Computed values

niobium, at 5 GPa
functional: PBEsol
lattice parameter a: 3.243 Å
calculated density: 9.048 g/cc
average distance from each atom to its closest neighbor: 2.808 Å
shortest Nb–neighbor distance in the first coordination shell: 2.808 Å
maximum distance from Nb to its first-shell neighbors: 2.808 Å
change in cell volume: -2.518 %
observed: Nb (Im-3m) at ambient pressure: a = 3.302 Å; Nb (cubic, Im-3m) at ambient pressure: density = 8.57 g/cm³ (298 K)

θ-CuGa₂, +0.5% axial strain in the [110] direction
functional: PBE
lattice parameter a: 2.863 Å
cell length c: 5.862 Å
calculated density: 7.014 g/cc
average distance from each atom to its closest neighbor: 2.563 Å
shortest Ga–neighbor distance in the first coordination shell: 2.536 Å
maximum distance from Ga to its first-shell neighbors: 2.863 Å
observed: unstrained CuGa2 (tetragonal, P4/mmm): a = 2.83, c = 5.84 Å (3-atom cell)

W2S3Te in P3m1
functional: r²SCAN+rVV10
calculated smallest valence-to-conduction band gap at the same k-point: 1.168 eV

TlAlH₄ in I4/mcm, No. 140
functional: PET-MAD-S 1.6 (machine-learned potential)
remark: without LO-TO splitting
highest-frequency Γ mode without LO–TO splitting: 1909 1/cm